Calculated properties

With HSE06, we obtain for Y₂ZrO₅ (Pnma) a calculated min. direct gap of 4.70 eV.
With r²SCANh, we obtain for Ag₄CdGe₂S₇ (Cc) a calculated min. direct gap of 1.90 eV, a ρ_calc of 4.78 g cm⁻³ and an energy above the lowest-energy combination of other phases of 4 meV/atom.
Calculations on sulvanite Cu3NbTe4 (P-43m) with r²SCAN+rVV10 yield a calculated min. direct gap of 1.55 eV.
Calculations on Cu₂ZnSiTe₂Se₂ (C2) with HSE06 yield a calculated min. direct gap of 1.36 eV.
Calculations on ZnAlPS (R3m) with HSE06 yield a calculated min. direct gap of 1.80 eV.
Calculations on CdAu4Ge2S7 (Cc) with HSE06 yield a calculated min. direct gap of 2.23 eV, a calculated band gap in the presence of spin-orbit coupling of 2.15 eV, a ρ_calc of 6.28 g cm⁻³ and an energy above the lowest-energy combination of other phases of 115 meV/atom.
With r²SCAN, we obtain for Mg₄HgS₅ (Cmc2₁) a calculated min. direct gap of 2.77 eV.
With r²SCAN, we obtain for Cu₃ScO₆ (C2/m) a calculated min. direct gap of 0.80 eV.
With HSE06, we obtain for La₂Si₃O₉ (P6₃/m) a calculated min. direct gap of 6.32 eV and a calculated band gap in the presence of spin-orbit coupling of 6.11 eV.
Calculations on AgMg2AlTe4 (I-42m) with HSE06 yield a calculated min. direct gap of 2.63 eV and a calculated band gap in the presence of spin-orbit coupling of 2.40 eV.
In the lab, Si0.5Ge0.5 (alloy, amorphous) shows an optical gap of 1.45 eV (film, hydrogenated a-Si,Ge:H, about 50 at.% Ge, glow discharge, Tauc plot). With HSE06, we obtain for zincblende GeSi a calculated min. direct gap of 2.54 eV and a calculated band gap in the presence of spin-orbit coupling of 1.03 eV.
With HSE06, we obtain for SrGa₂Te₂Se₂ (Cccm) a calculated min. direct gap of 1.92 eV, a calculated band gap in the presence of spin-orbit coupling of 1.78 eV, a ρ_calc of 4.94 g cm⁻³ and an energy above the lowest-energy combination of other phases of 18 meV/atom.
With HSE06, we obtain for Na2ReO3 (P63/mcm) a calculated min. direct gap of 2.91 eV and a calculated band gap in the presence of spin-orbit coupling of 2.83 eV.
With LDA, we obtain for AlSbO₃ (R3m) a calculated min. direct gap of 2.94 eV and a calculated band gap in the presence of spin-orbit coupling of 2.89 eV.
Calculations on Ba₃Sc₂O₆ (I4/mmm) with HSE06 yield a calculated min. direct gap of 3.45 eV and a calculated band gap in the presence of spin-orbit coupling of 3.45 eV.
Calculations on CuPt-ordered GaAlAs₂ (R3m) with HSE06 yield a calculated min. direct gap of 1.78 eV.
With HSE06, we obtain for Cu₂InGaTe₂Se₂ (C2) a calculated min. direct gap of 0.98 eV and a calculated band gap in the presence of spin-orbit coupling of 0.81 eV.
Experiment gives InP (F-43m) a band gap of 1.35 eV (300 K) and a density of 4.83 g/cm³ (sphalerite). Calculations on InP (indium monophosphide) with HSEsol yield a calculated min. direct gap of 1.41 eV, a ρ_calc of 4.83 g cm⁻³ and an energy above the lowest-energy combination of other phases of -234 meV/atom.
Calculations on In₂AlAs₃ (I-4m2) with HSE06 yield a calculated min. direct gap of 1.05 eV and a calculated band gap in the presence of spin-orbit coupling of 0.94 eV.
Calculations on Zn₄BeS₅ (I-4) with HSE06 yield a calculated min. direct gap of 3.80 eV, a ρ_calc of 3.83 g cm⁻³ and an energy above the lowest-energy combination of other phases of 12 meV/atom.
With HSE06, we obtain for CsNdS₂ (P6₃/mmc) (remark: 4f levels left out) a calculated min. direct gap of 3.50 eV and a calculated band gap in the presence of spin-orbit coupling of 3.02 eV.
With HSE06, we obtain for KNaSrNb6Cl18 (R3) a calculated min. direct gap of 1.59 eV, a calculated band gap in the presence of spin-orbit coupling of 1.58 eV, a ρ_calc of 3.34 g cm⁻³ and an energy above the lowest-energy combination of other phases of 9 meV/atom.
With HSE06, we obtain for NaScGe₂O₆ pyroxene a calculated min. direct gap of 5.67 eV.
With r²SCANh, we obtain for RuSi2 (Cmce) a calculated min. direct gap of 1.24 eV, a calculated band gap in the presence of spin-orbit coupling of 1.25 eV, a ρ_calc of 6.31 g cm⁻³ and an energy above the lowest-energy combination of other phases of -49 meV/atom.
Calculations on Ca9Sn3O2 (P-3m1) with r²SCAN+rVV10 yield a calculated min. direct gap of 0.38 eV.
Calculations on GaSiO3 (I41/a) with HSE06 yield a calculated min. direct gap of 4.40 eV.
Experiment gives ZnO (F-43m) a band gap of 3.27 eV (zinc blende). With HSE06, we obtain for zincblende zinc monoxide a calculated min. direct gap of 2.40 eV.
Calculations on RbHf₂N₃ (I4/mmm) with HSE06 yield a calculated min. direct gap of 2.39 eV and a calculated band gap in the presence of spin-orbit coupling of 2.28 eV.
Calculations on triclinic copper(II) metavanadate with HSE06 yield a calculated min. direct gap of 3.37 eV.
With HSE06, we obtain for Ag₂InGaS₄ (I-4) a calculated min. direct gap of 1.85 eV, a calculated band gap in the presence of spin-orbit coupling of 1.84 eV, a ρ_calc of 4.71 g cm⁻³ and an energy above the lowest-energy combination of other phases of 0 meV/atom.
With HSE06, we obtain for PtVO₄ (Cmmm) a calculated min. direct gap of 1.32 eV, a ρ_calc of 8.42 g cm⁻³ and an energy above the lowest-energy combination of other phases of 6 meV/atom.
With HSE06, we obtain for Cu₂CdSnSe₃S (Cm) a calculated min. direct gap of 0.76 eV.